{"formula": "silver manganese fluoride (Ag3MnF7)", "sg": "Cm, monoclinic", "case": "(0 1 0) facet, 10.6 Å thin film", "xc": "HSE03", "net spin moment [Bohr magnetons per atom]": 0.3}
{"formula": "Ru4Co intermetallic", "case": "film, in (0001) orientation,, ~11 Å slab cut parallel to {111} of the cubic parent structure, with Cu occupying the outermost Ru sites", "xc": "HISS", "remark": "doubtful", "net spin moment [Bohr magnetons per atom]": 1.0}
{"formula": "gamma-manganese(IV) oxide (0 0 1) surface", "sg": "C2/m, monoclinic", "case": "6.0 Å thin film", "xc": "PBEsol", "remark": "not the ground state", "net spin moment [Bohr magnetons per atom]": 1.0}
{"formula": "hafnium vanadium selenide (HfVSe4)", "sg": "P21/m, monoclinic", "xc": "rVV10", "net spin moment [Bohr magnetons per atom]": 0.2}
{"formula": "MnFe2Ni intermetallic", "sg": "I4/mmm, tetragonal", "case": "(1 0 0) facet, 6.9 Å thin film", "xc": "HSE06", "net spin moment [Bohr magnetons per atom]": 2.7}
{"formula": "V2MnPd8", "case": "(100) film, about 13 Å thick (on the ordered crystal's own axes), with Au for the outermost Pd", "xc": "HSE06", "net spin moment [Bohr magnetons per atom]": 0.9}
{"formula": "Sc4FeGa3 intermetallic", "sg": "P4/mmm, tetragonal", "case": "(1 1 0) facet, 6.8 Å thin film", "xc": "PBEsol", "net spin moment [Bohr magnetons per atom]": 0.1}
{"formula": "Co3PtPd2 intermetallic", "sg": "C2/m, monoclinic", "xc": "HSE12s", "net spin moment [Bohr magnetons per atom]": 1.3}
{"formula": "FeZn2 intermetallic", "sg": "Cmcm, orthorhombic", "xc": "HSE06", "net spin moment [Bohr magnetons per atom]": 0.9}
{"formula": "Al2Co2Ni2CuAg", "sg": "Cmmm, orthorhombic", "xc": "PBEsol", "net spin moment [Bohr magnetons per atom]": 0.2}
{"formula": "uranium cobalt silicide (U2Co3Si)", "sg": "P63/mmc, hexagonal", "case": "(10-10) facet, 8.7 Å thin film", "xc": "rVV10", "net spin moment [Bohr magnetons per atom]": 0.2}
{"formula": "SrMnTeO6 (11-20) surface", "sg": "P312, trigonal", "case": "5.1 Å thin film", "xc": "r2SCAN", "net spin moment [Bohr magnetons per atom]": 0.3}
{"formula": "UCuGa intermetallic", "sg": "P63/mmc, hexagonal", "xc": "LDA", "net spin moment [Bohr magnetons per atom]": 0.7}
{"formula": "Co6BSi2", "sg": "P-62m, hexagonal", "xc": "r2SCAN", "net spin moment [Bohr magnetons per atom]": 0.8}
{"formula": "Zr2TaFe intermetallic", "sg": "P4mm, tetragonal", "case": "(1 1 0) facet, 10.9 Å thin film", "xc": "r2SCAN", "net spin moment [Bohr magnetons per atom]": 0.2}
{"formula": "InNiF6", "sg": "R-3", "case": "(10-10) surface, 5.8 Å film", "xc": "LDA", "net spin moment [Bohr magnetons per atom]": 0.2}
{"formula": "NdH2O2Cl (0 1 0) surface", "sg": "P21/m, monoclinic", "case": "5.7 Å thin film", "xc": "PBEsol+U+SOC", "net spin moment [Bohr magnetons per atom]": 0.5}
{"formula": "GdAu2Si2", "sg": "I4/mmm", "xc": "PBEsol", "net spin moment [Bohr magnetons per atom]": 1.4}
{"formula": "Cr2Se2ClI", "sg": "Pmm2", "xc": "MS-B86bl", "net spin moment [Bohr magnetons per atom]": 1.0}
{"formula": "FeCo3Pd3 intermetallic", "sg": "Imm2, orthorhombic", "xc": "HSE06", "net spin moment [Bohr magnetons per atom]": 1.5}
{"formula": "CoPtNi2 intermetallic", "sg": "I4/mmm, tetragonal", "xc": "HSE06", "net spin moment [Bohr magnetons per atom]": 1.0}
{"formula": "scandium manganese cobalt carbide (ScMnCo2C)", "sg": "P4/mmm, tetragonal", "xc": "vdW-DF", "net spin moment [Bohr magnetons per atom]": 0.4}
{"formula": "RhCo2Ni intermetallic", "sg": "P4mm, tetragonal", "xc": "PBEsol", "net spin moment [Bohr magnetons per atom]": 1.1}
{"formula": "Fe5Sn intermetallic", "sg": "C2/m, monoclinic", "xc": "HSE06", "net spin moment [Bohr magnetons per atom]": 2.3}